Simulation summary

* InGaNSb [Cm], two-dimensional crystal, number of layers: 1: rVV10 (remark: doubtful) density of states within about 0.2 eV of the Fermi energy 0.211 states/eV per atom
* ordered InP<sub>0.5</sub>As<sub>0.5</sub> [P-4m2], substitutional S impurity at the As site, 1 out of 8: r2SCAN meta-GGA substitution energy E<sub>sub</sub> 0.24 eV
* ordered MgIn<sub>2</sub>Sb<sub>0.5</sub>As<sub>0.5</sub> [Cc]: PET-OMat-S (machine-learned potential) average volume per atom 26.7 Å3/atom
* SnSSe [P2<sub>1</sub>/m], two-dimensional crystal, number of layers: 1: r2SCAN+rVV10 electron affinity 5.21 eV
* rocksalt PbTe (001) surface [Fm-3m], t<sub>film</sub> = 19.7 Å: r2SCAN+rVV10 electron affinity 3.56 eV [expt.: PbTe (cubic, Fm-3m): electron affinity 4.6 eV (298 K)]
* CoNi3Si8 [Cmmm], As substituting for Si (next to 2 Co, 2 Ni and 6 Si), 1 in 16: PET-OMat-S (machine-learned potential) substitution energy E<sub>sub</sub> 0.94 eV
* indium selenide InSe [R3m], two-dimensional crystal, 2-layer-thick film: PET-OMAD-S+D3(BJ) (machine-learned potential) cleavage energy 0.52 J m⁻²
* titanium platinum sulfide TiPtS<sub>4</sub> [P-3m1]: PBE+D3(BJ) unit-cell edge length a 3.477 Å, lattice parameter c 10.43 Å